Q: What does PET-OMat-S (machine-learned potential) give for PdNi2 (P-3m1)?
A: The elastic constant C44 is 70.96 GPa, the ν_VRH is 0.319, the longitudinal sound velocity vl (polycrystalline) is 5.401 km s⁻¹, the isotropic aggregate VS is 2.783 km s⁻¹ and the θD from elastic constants is 399.8 K.

Q: What does GGA-PBEsol give for Pb₂SnSe₃ (#164) (remark: doubtful)?
A: The elastic constant C44 is 50.45 GPa, the ν_VRH is 0.262, the longitudinal sound velocity vl (polycrystalline) is 3.551 km s⁻¹, the isotropic aggregate VS is 2.017 km s⁻¹ and the θD from elastic constants is 221.0 K.

Q: What does PET-OMat-S (machine-learned potential) give for Co₂MoVAs₄ (#187)?
A: The elastic constant C44 is 106.8 GPa.

Task: estimate the PET-MAD-S 1.6 (machine-learned potential) result for MgCd5S3Se3 (P3m1).
Answer: elastic constant C44 13.58 GPa, ν_VRH 0.365, longitudinal sound velocity vl (polycrystalline) 3.957 km s⁻¹, isotropic aggregate VS 1.822 km s⁻¹ and θD from elastic constants 204.8 K

Q: What does MACE-MPA-0 (machine-learned potential) give for GaLuO₃ (#146)?
A: The elastic constant C44 is 40.48 GPa, the ν_VRH is 0.297, the longitudinal sound velocity vl (polycrystalline) is 5.246 km s⁻¹, the isotropic aggregate VS is 2.820 km s⁻¹ and the θD from elastic constants is 407.8 K.

Task: estimate the PET-OMat-S (machine-learned potential) result for Mg₄CdZnO₆ (#164).
Answer: elastic constant C44 57.37 GPa

Task: estimate the PET-OMAD-S (machine-learned potential) result for Cd2Zn3S4Se (R3m).
Answer: elastic constant C44 20.31 GPa, ν_VRH 0.335, longitudinal sound velocity vl (polycrystalline) 4.532 km s⁻¹, isotropic aggregate VS 2.260 km s⁻¹ and θD from elastic constants 269.5 K

Q: What does MACE-MPA-0 (machine-learned potential) give for SnGeS₂ (#166)?
A: The elastic constant C44 is 41.23 GPa, the ν_VRH is 0.325, the longitudinal sound velocity vl (polycrystalline) is 4.603 km s⁻¹, the isotropic aggregate VS is 2.345 km s⁻¹ and the θD from elastic constants is 276.8 K.

Task: estimate the GGA-PBE result for B2 LaHg.
Answer: elastic constant C44 24.31 GPa, ν_VRH 0.353, longitudinal sound velocity vl (polycrystalline) 2.757 km s⁻¹, isotropic aggregate VS 1.314 km s⁻¹ and θD from elastic constants 141.5 K

Task: estimate the MACE-MPA-0 (machine-learned potential) result for VTaNbC₃ (#156).
Answer: elastic constant C44 220.8 GPa, ν_VRH 0.251, longitudinal sound velocity vl (polycrystalline) 7.778 km s⁻¹, isotropic aggregate VS 4.485 km s⁻¹ and θD from elastic constants 674.7 K

Task: estimate the PET-OMat-S (machine-learned potential) result for In5PSb4 (R3m).
Answer: elastic constant C44 15.60 GPa, ν_VRH 0.301, empirically estimated Vickers hardness 2.765 GPa, longitudinal sound velocity vl (polycrystalline) 3.494 km s⁻¹, isotropic aggregate VS 1.866 km s⁻¹ and θD from elastic constants 190.7 K

Task: estimate the PET-OMat-S (machine-learned potential) result for SrCaS₂ (#123).
Answer: elastic constant C44 29.07 GPa, ν_VRH 0.216, longitudinal sound velocity vl (polycrystalline) 5.596 km s⁻¹, isotropic aggregate VS 3.368 km s⁻¹ and θD from elastic constants 375.7 K